Simulation summary

compound, case, method, remark, transition level above valence band of 4H-SiC (+1/0) [eV]
P on Si's site with added H near the interface of nitrided SiO2 on the polar faces of 4H-SiC, "4H-SiC (0001) Si-face/SiO2 after nitridation, interface 1, 0.7 Å into the 4H-SiC", TASK, one site in one model; one charge is only metastable; its depth differs with its charge; the same calculation in HSE06 missed its lab check, -0.42